Computed values

## columbite-type MgV2O6 (Pbcn), V vacancy, in the growth that favours it most
r²SCAN with HSE06 band edges results
energy of defect formation with the Fermi level at the gap centre: 5.97 eV